Task: estimate the optB88-vdW on rev-vdW-DF2 geometries result for an ordered monolayer of the alkyne C12H5F17 (R-C≡CH → RCC* + ½ H2, R = 1H,1H,2H,2H-perfluorodecyl) on pristine Pt(111) (areal density 3 nm⁻², 1-molecule supercell) (remark: this kind of calculation missed its lab check; such changes were mostly too negative; noisy by about 0.05 eV).
Answer: ΔΦ -0.46 eV

Q: What does B3LYP-D4/C-PCM with no outer waters give for the [ScBr(H2O)5]2+ cation in aqueous media (octahedral, S = 0)?
A: The bond distance R(Sc–Br) is 2.558 angstrom, the shortest Sc–OH2 bond length is 2.131 angstrom and the largest Sc–Ow bond distance is 2.164 angstrom.

Task: estimate the HISS result for a Ge dangling bond (backed by two Ge and one Si) near the interface of SiO2 on relaxed Si0.25Ge0.75(001) (0.5 Å into the Si0.25Ge0.75 from interface 2, total charge 0, reaction: Ge• + H2O → Ge-OH + H) (remark: one path at one site in one model; the released atom ends up bonded, not free; an end point may not be fully relaxed; more than one step, with one saddle converged; the path dips below its end; not checked against measurements).
Answer: ETS − EFS 0.31 eV

Task: estimate the hybrid DFT (HSE06) result for a Si-for-Ge substitution paired with a Ge vacancy in argutite (germanium oxide) (charge -3, spin 1/2, about C1 symmetry, nucleus: Ge with 6 O at 1.88 to 1.93 Å, 3.16 Å from the atom with the most spin) (remark: the isotropic part lacks core polarization).
Answer: ⁷³Ge A-tensor principal component with the smallest absolute value 1.87 MHz, ⁷³Ge principal hyperfine coupling constant of intermediate magnitude 2.10 MHz and largest-magnitude principal value of the ⁷³Ge hyperfine tensor 2.21 MHz